compound, system, method, remark, XPS chemical shift ΔEb of the Ga 2p level relative to its mean in the defect-free film [eV]
amorphous InGaZnO4, "Ga atom (with a share of the trapped electrons; neighbours O at 1.90, 1.91 and 1.95 Å; nearest metal In at 2.95 Å; 1.38 Å from the defect) at an O vacancy (charge 0; the missing O was bonded to 3 In and 1 Ga; nearest metals Ga at 1.4 Å, In at 1.9 Å, In at 2.2 Å, In at 2.6 Å and Ga at 3.4 Å)", HSE06 ΔSCF on r²SCAN geometries, not checked against measurements; a learned potential made the glass, -0.10